Computed values

r²SCAN predicts that Rh5Sc3Si2 (P4/mbm, No. 127) has a ΔH_f of -1.07 eV/atom. r²SCAN predicts that Ba3Gd2MoO9 (C2/c) has a ΔH_f of -3.13 eV/atom. r2SCAN+U gives NiSn2F6 (C2/c) a ΔH_f of -2.30 eV/atom. r²SCAN gives Zr2Ge (Pnma, No. 62) a ΔH_f of -0.72 eV/atom.